Task: estimate the r2SCAN result for Zr₅Al₃P in P6₃/mcm.
Answer: formation energy per atom -0.71 eV atom⁻¹

Q: What does r2SCAN give for NbCoNiIn in F4̄3m?
A: The formation energy per atom is -0.14 eV atom⁻¹.

Task: estimate the r2SCAN+rVV10 result for CoSb₂O₃At₂ in P1̄.
Answer: formation energy per atom -0.97 eV atom⁻¹

Task: estimate the r2SCAN result for Cu₅Zn in P6̄2m.
Answer: formation energy per atom -0.05 eV atom⁻¹

Task: estimate the r2SCAN+U result for Mn₅V₄O₁₂ in C2/c.
Answer: formation energy per atom -2.29 eV atom⁻¹

Q: What does r2SCAN+rVV10 give for Cs₃La₂PuSe₆ in C2/m?
A: The formation energy per atom is -2.00 eV atom⁻¹.

Q: What does r2SCAN give for FeSi₄P₄ in P1?
A: The formation energy per atom is -0.27 eV atom⁻¹.

Q: What does r2SCAN give for 6H-perovskite Ba₃MgRu₂O₉?
A: The formation energy per atom is -2.34 eV atom⁻¹.